Computed values

Within DFT (r2SCAN), CaZrO2 [P6_3/mmc] is found to have a compression modulus of 172 GPa. Within hybrid DFT (HSE06), TlBiSe2 [R-3m] is found to have an assured hole Fermi surface complexity factor (HSE06) of 0.8, an assured hole density-of-states effective mass (HSE06) of 0.16 m0, a N_v*K* (electrons, HSE06) of 0.8, a minimum eigenvalue of the electron effective mass tensor at the HSE06 level of 0.14 m0, a m_e* (HSE06, heaviest direction) of 0.16 m0 and a min[E_CB2(k) − E_CB1(k)] for k near the CBM (HSE06) of 1.54 eV. Within DFT (r2SCAN), Zr2Rh6B [Fm-3m] is found to have a shear modulus of elasticity of 109 GPa and a Young's modulus of 284 GPa. Within DFT (r2SCAN), Ba2Nb5V3O11N [Amm2] is found to have a current spin polarisation (positive for majority spin) of 0.00 %, a lowest plasma frequency ω_p along any direction of 2.25 eV, an intraband plasma frequency maximised over crystal directions of 2.90 eV, a ρλ figure of merit of 26.6 10⁻¹⁶ Ω m², a ρ × λ (best axis) of 23.5 10⁻¹⁶ Ω m² and a (ρλ)_max (worst axis) of 35.6 10⁻¹⁶ Ω m².